First-principles data

formula  space group  system  theory  remark  result  observed
SrGeP$_{2}$O$_{8}$  C2/m  -  HSE06+BSE  -  E$_{b}$ (lowest direct exciton) 1.266 eV; real part of the complex refractive index at 589 nm with excitonic effects 1.741  -
LaNbO4  I41/a  -  G0W0+BSE  doubtful  E$_{b}$ (lowest direct exciton) 0.915 eV; energy of the lowest optically active exciton 5.784 eV; real part of the complex refractive index at 589 nm with excitonic effects 2.102  LaNbO4 (C2/c): refractive index = 2.2 (at 589 nm, greatest principal value)
ZrGe$_{2}$O$_{6}$  P$\bar{3}$1m  shear strain of +4.5% between the [11$\bar{2}$0] and [0001] directions  HSE06+BSE  -  E$_{b}$ (lowest direct exciton) 0.574 eV; energy of the lowest optically active exciton 4.835 eV; real part of the complex refractive index at 589 nm with excitonic effects 2.144  -
LaVO$_{4}$  I4$_{1}$/a  fixed LaTaO$_{4}$ cell  HSE06+BSE  doubtful  E$_{b}$ (lowest direct exciton) 1.238 eV; energy of the lowest optically active exciton 3.824 eV; real part of the complex refractive index at 589 nm with excitonic effects 2.255  -
NaRb$_{2}$TlF$_{6}$  R$\bar{3}$  ε$_{biax}$ = -2.25% in the (0001) plane  HSE06+BSE  -  E$_{b}$ (lowest direct exciton) 1.992 eV; energy of the lowest optically active exciton 4.052 eV; real part of the complex refractive index at 589 nm with excitonic effects 1.605  -
K$_{2}$ScCl$_{5}$  P4/mmm  -  HSE06+BSE  -  E$_{b}$ (lowest direct exciton) 1.682 eV; energy of the lowest optically active exciton 3.455 eV; real part of the complex refractive index at 589 nm with excitonic effects 1.806  -
hexagonal La$_{2}$O$_{3}$  P$\bar{3}$m1  uniaxial strain ε = +1.5% along [11$\bar{2}$0]  HSE06+BSE  doubtful  E$_{b}$ (lowest direct exciton) 0.494 eV; real part of the complex refractive index at 589 nm with excitonic effects 2.201  unstrained La2O3 (P-3m1): refractive index = 1.89 (at 2000 nm)
RbAlMo$_{2}$O$_{8}$  P$\bar{3}$m1  -  HSE06+BSE  -  E$_{b}$ (lowest direct exciton) 2.365 eV; energy of the lowest optically active exciton 3.470 eV; real part of the complex refractive index at 589 nm with excitonic effects 1.848  -